Simulation summary

crystal  symmetry  system  method  remark  electron effective mass m* [m₀]  expt.
triclinic C13H12N2O2  P-1, #2  -  HSE06+D3  doubtful  7.92  -
chalcopyrite zinc silicon phosphide  I-42d, #122  (110)-plane biaxial strain: -0.8%  N12  -  0.36  unstrained ZnSiP2 (I-42d): electron mass 0.11 m_e
zinc blende beryllium telluride  -  (111)-plane biaxial strain: +1.6%  mBJ  -  0.41  -
triclinic C6H10N4O  P-1, #2  at a pressure of 0.5 GPa  r²SCAN+rVV10  -  2.51  -
RaMnTeO6  P312  at 6 GPa  AK13  -  1.35  -
CSe2  P42/mnm  at 2 GPa  rVV10  -  0.63  -
CsSrBi  P4/nmm  at 2 GPa  HSE06  -  0.18  -
triclinic InSbS3Se  P1, #1  -  PBEsol  doubtful: it relaxed to a cell whose proportions differ from the given one's by over 8%  0.25  -
triclinic C8H12O4  P-1, #2  at a pressure of 6 GPa  rVV10  doubtful  3.02  -
orthorhombic RbTiPO5  Pna2_1, #33  at a pressure of 10 GPa  LDA+U  doubtful  2.14  -
tetragonal Sc3Ga2N5  I-4m2, #119  (001)-plane biaxial strain: -2.4%  r2SCAN  -  0.90  -
trigonal Pd3Nb2S8  P-3m1, #164  -  HSE06+D3(BJ)  -  1.45  -
monoclinic Ge6SSe2Te3  C2/m, #12  -  r2SCAN  doubtful: the gap is so narrow that the bands may be inverted  0.04  -
tetragonal Li4Cl2IBr  I-4, #82  -  LDA  -  0.43  -
CaAl2S4  I422  -  LDA  -  0.48  -
monoclinic Ga3AlN4  Cm, #8  -  PBEsol  -  0.21  -